- MoZn7 [Fm-3m], compare: mixture: LDA against the same mixture relaxed again LDA decomposition energy (compound minus competing-phase mixture) 18 meV/atom
- cubic Y3InN [Pm-3m], compare: mixture: LDA against the same mixture relaxed again LDA decomposition energy (compound minus competing-phase mixture) -135 meV/atom
- trigonal HfZr2C3 [P-3m1], compare: mixture: LDA against the same mixture relaxed again LDA decomposition energy (compound minus competing-phase mixture) 2 meV/atom